DFT (PBEsol) predicts that a Pt3IrSb8(0001) slab (R-3) (11.2 Å film) (remark: doubtful) has a DOS within ~0.2 eV of E_F of 0.479 states/eV per atom.

r2SCAN meta-GGA predicts that an ordered Hf0.5Zr0.5B2(11-20) slab (P6/mmm) (7.9 Å film) has a DOS within ~0.2 eV of E_F of 0.382 states/eV per atom.

HSE06 hybrid DFT predicts that a Sn2ZnNi4Y(11-20) slab (R-3m) (8.4 Å film) has a DOS within ~0.2 eV of E_F of 0.493 states/eV per atom.

HSE06 hybrid DFT predicts that Ir2FeTi3 (P4/mmm) has a DOS within ~0.2 eV of E_F of 0.395 states/eV per atom.

r2SCAN meta-GGA predicts that Al2CuTi (R-3m) has a DOS within ~0.2 eV of E_F of 0.741 states/eV per atom.

DFT (PBEsol) gives a (001) film of ScZrBi (about 8 Å thick (on the ordered crystal's own axes), with Lu for the outermost Sc) a DOS within ~0.2 eV of E_F of 0.798 states/eV per atom.

r2SCAN meta-GGA gives a GaHf2N(10-10) slab (P6_3/mmc) (11.0 Å film) a DOS within ~0.2 eV of E_F of 0.442 states/eV per atom.

r2SCAN meta-GGA gives a gallium-III(001) slab (11.2 Å film) (remark: doubtful) a DOS within ~0.2 eV of E_F of 0.320 states/eV per atom.

DFT (PBEsol) gives the (100) surface of HfZr2N (Cmc21) (6.4 Å film) a DOS within ~0.2 eV of E_F of 0.934 states/eV per atom.

r2SCAN meta-GGA predicts that a Zr4YN4(001) slab (I4/m) (6.8 Å film) has a DOS within ~0.2 eV of E_F of 0.352 states/eV per atom.

DFT-LDA gives InNiSb (F-43m) a DOS within ~0.2 eV of E_F of 0.360 states/eV per atom and an average Fermi velocity of 7.575 10⁵ m/s.

HSE06 hybrid DFT predicts that the (001) surface of Co2PtNi2 (C2/m) (8.1 Å film) (remark: doubtful: the run may have ended in a false, metastable or unconverged electronic or spin state) has a DOS within ~0.2 eV of E_F of 0.204 states/eV per atom, a spin polarisation in the vicinity of the Fermi level of 20.43 % and a maximum site-projected spin moment of 2.516 Bohr magnetons.

r2SCAN meta-GGA gives a (010) film of InBi (about 8 Å thick (on the ordered crystal's own axes), with Ga for the outermost In) (remark: doubtful) a DOS within ~0.2 eV of E_F of 0.579 states/eV per atom.

r2SCAN+SOC predicts that RhIrMg4Ge2 (P-6m2) has a DOS within ~0.2 eV of E_F of 0.284 states/eV per atom.

HSE12+SOC gives a (001)-cut slab of Ir2Y5 (about 7 Å thick, with Cu for the outermost Ir) a DOS within ~0.2 eV of E_F of 0.788 states/eV per atom.

r2SCAN meta-GGA gives a Mg2BaGe2(100) slab (I4/mmm) (9.2 Å film) (remark: doubtful) a DOS within ~0.2 eV of E_F of 0.260 states/eV per atom.

DFT (PBEsol) predicts that the (001) surface of VOF (vanadium(III) oxyfluoride) (P4_12_12) (12.1 Å film) has a DOS within ~0.2 eV of E_F of 0.534 states/eV per atom, a spin polarisation in the vicinity of the Fermi level of 100 % and a maximum site-projected spin moment of 1.589 Bohr magnetons.

r2SCAN meta-GGA gives a CuPt4Co3(110) slab (P4/mmm) (3.8 Å film) a DOS within ~0.2 eV of E_F of 0.890 states/eV per atom, a spin polarisation in the vicinity of the Fermi level of -63.76 % and a maximum site-projected spin moment of 2.313 Bohr magnetons.

HSE06 hybrid DFT predicts that the (100) surface of Ga2Sn2Bi (P4/mbm) (8.6 Å film) has a DOS within ~0.2 eV of E_F of 0.375 states/eV per atom.

TASK gives a RhScLaSi2(100) slab (I-4m2) (6.2 Å film) a DOS within ~0.2 eV of E_F of 0.539 states/eV per atom.

vdW-DF-C09 predicts that a two-dimensional structure of NbS2 (niobium disulfide) (P-6m2) (3 layers) has a DOS within ~0.2 eV of E_F of 0.875 states/eV per atom.

rVV10+SOC predicts that NbVB (I4/mmm) has a DOS within ~0.2 eV of E_F of 0.482 states/eV per atom, a Hill-averaged shear modulus G_H of 130.8 GPa, an aggregate Young's modulus Y (VRH) of 330.3 GPa, an elastic constant C11 of 350.5 GPa, an elastic constant C12 of 237.6 GPa and an elastic constant C13 of 101.2 GPa.

DFT (PBEsol) predicts that a (110)-cut slab of CdBa (about 9 Å thick, with Y for the outermost Ba) has a DOS within ~0.2 eV of E_F of 1.172 states/eV per atom.

r2SCAN meta-GGA gives a Cu2CaP2(100) slab (P4/nmm) (6.0 Å film) a DOS within ~0.2 eV of E_F of 0.475 states/eV per atom.